Cs4SbFeO5 in Cm was studied in r²SCAN, where its net magnetic moment μ equals 0.46 μB per atom.

NiBi2SnO6 in Cm was studied in BLYP (remark: not the ground state), where its net magnetic moment μ equals 0.20 μB per atom.